DFT results

At the RPBE//rev-vdW-DF2 level, the reaction TiCl4* + SiI3* → TiCl3* + SiClI3* on Si-terminated TiSi(210) (axes b < c < a) (remark: this method puts whole depositions too far uphill; an adsorbate has partly split) shows a reaction energy (each species adsorbed separately) of 0.23 eV.
According to r2SCAN+rVV10, polar orthorhombic (Pca21) HfO2 with uncompensated vacancies on 3.12% of the O sites ((001) film at -2% biaxial strain, Hf32O62 cell) has a volume per cation site of 32.08 Å³, a mean polar displacement of the anions from their fluorite sites of 0.313 Å and a mean in-plane stress (positive if tensile) of -10.3 GPa.
According to r2SCAN + T-matrix and Boltzmann transport, As at the N position in w-AlN (defect conc. 1E20/cm3, q = +2, 2 unpaired e⁻, excl. free-carrier scattering) (remark: this method missed its lab check on dopants that give free carriers; the defect's scattering is probably a little low; leaves out scattering by the defect's spin or reorientation; rough, as its electronic state depends on the k-points) has a lattice thermal conductivity at 300 K (perpendicular to c) of 80.3 W/(m K) and a lattice thermal conductivity at 300 K (along c) of 94.1 W/(m K).
According to LAK on r2SCAN geometries, a Ga atom (neighbours O at 1.82, 1.84, 1.97 and 2.02 Å; H at 1.95 Å; nearest metal Zn at 2.89 Å; 1.95 Å from the defect) at interstitial H (charge 0; as H on metal; nearest metals Zn at 1.7 Å, Ga at 2.0 Å, Zn at 3.3 Å, Zn at 3.7 Å and In at 3.7 Å) in a-InGaZnO₄ at a low density of 4.75 g/cm³ (remark: a learned potential made the glass; the structure isn't a minimum in HSE06; the isotropic part lacks core polarization; this form is never the stable one in HSE06) has an isotropic ⁶⁹Ga hyperfine coupling of -115 MHz, a principal ⁶⁹Ga hyperfine value (smallest in size) of -105 MHz, a principal ⁶⁹Ga hyperfine value (middle in size) of -117 MHz and a principal ⁶⁹Ga hyperfine value (largest in size) of -123 MHz.
According to LDA, a rocksalt-structured MgO/CaO superlattice with (110) interfaces (P4/mmm phase, stress-free 1/1 cation-layer sequence, a ≤ b along the pseudocubic axes) (remark: the same calculation in r2SCAN+rVV10 missed its lab check) has a soft-mode frequency along a of 153 cm-1, a soft-mode frequency along b of 153 cm-1, a soft-mode frequency along c of 138 cm-1, a soft-mode share of the ionic permittivity along a of 0.91, a soft-mode share of the ionic permittivity along b of 0.91 and a soft-mode share of the ionic permittivity along c of 0.95.
At the ωB97M-V//ωB97X-D3(BJ) level, the dissociation of gaseous W(N₂) into W and N₂ (remark: not checked against measurements; includes a large, rough spin-orbit shift; a ground state's spin is unsure) shows a bond dissociation energy at 0 K of 0.74 eV.
At the RPBE//rev-vdW-DF2 level, MoCl₃ on the Si-terminated (110) surface of Mo₃Si (remark: the same calculation in rev-vdW-DF2 missed its lab check on binding energies) shows a harmonic free energy of adsorption at 10 Pa (200 °C) of -1.02 eV, a harmonic free energy of adsorption at 10 Pa (300 °C) of -0.74 eV and a harmonic free energy of adsorption at 10 Pa (400 °C) of -0.45 eV.
At the r²SCAN level, a Zn atom (bonded to 4 O; 3.99 Å from the defect) at an O vacancy (charge +2; the missing O was bonded to 1 In, 1 Ga and 1 Zn; nearest metals Zn at 2.4 Å, In at 2.9 Å, Ga at 3.2 Å, Ga at 3.3 Å and Ga at 3.4 Å) in In-Ga-Zn oxide (amorphous, 1:3:2 metal atomic ratio) (remark: not checked against measurements; a learned potential made the glass; without the cell's charged background, about 0.2 eV higher per unit of positive charge; with the core hole its sign may differ) shows an initial-state Zn 1s binding-energy shift (relative to its element's mean in the defect-free film) of 0.19 eV and an initial-state Zn 1s binding-energy shift (relative to the same atom without the defect) of 0.01 eV.
According to optB88-vdW//rev-vdW-DF2, HBr(ads) on hex. MoSi₂(10-11) (Si-term.) (remark: the same calculation in rev-vdW-DF2 missed its lab check on binding energies) has a harmonic free energy of adsorption at 10 Pa (200 °C) of 0.68 eV, a harmonic free energy of adsorption at 10 Pa (300 °C) of 0.88 eV and a harmonic free energy of adsorption at 10 Pa (400 °C) of 1.08 eV.
At the HSE06 level, Ga at the Al position in α-Al₂O₃ (space group R-3c, no. 167) (charge +1, spin 1/2, about C1 symmetry, nucleus: Al with 6 O at 1.85 to 1.97 Å, 3.33 Å from the atom with the most spin) (remark: the sign means little, as η is near 1) shows a quadrupole coupling eQVzz/h of ²⁷Al of 2.16 MHz and a field-gradient asymmetry η of 0.94.
According to LC-ωPBE-D3(BJ)/SMD//B3LYP-D4 with no outer waters, the aqueous conversion of [Ni(C5H10NO2S)(H2O)3]⁺ (octahedral, triplet, ligand bound by 1 amine N, 1 carboxyl O and 1 thioether S) to [Ni(C5H10NO2S)(H2O)4]⁺ (octahedral, triplet, ligand bound by 1 amine N and 1 thioether S) (balanced by liquid water; ligand, in any protonation state: L-methioninate) (remark: not checked against measurements) has a standard Gibbs energy change at 25 °C of 34.7 kJ/mol.
According to PBEsol on r2SCAN geometries, Na interstitial in a-TiO₂ (E_F − E_VBM = E_g/2) (remark: not checked against measurements; a learned potential made the glass) has a most stable charge state of 1 e.